TASK run on BaZrV2O8 in P-3m1 (remark: doubtful) finished: hole mass (harmonic mean over directions) = 2.197 m_e
r2SCAN+D3(BJ) run on InGa2Al3As6 in P3m1, +1.6% uniaxial strain along [11-20], other dimensions held finished: hole mass (harmonic mean over directions) = 0.259 m_e